Calculated properties

Hg2CdSe3 (Cc), (001) surface, ending in Hg2Cd over 3 Se; r²SCAN+rVV10; workfunction: 4.4 eV
(100)-oriented SrCaPd₂Sn₄ surface (No. 38), terminated by Sn over CaPd; r2SCAN; workfunction: 4.3 eV
Ba2Ir3PdSb4 (P-4m2), (101) surface, ending in half a plane of Ba over PdSb; r2SCAN; workfunction: 2.6 eV
FeIr3 (Pm-3m), (100) surface, ending in FeIr over 2 Ir; r2SCAN; workfunction: 5.1 eV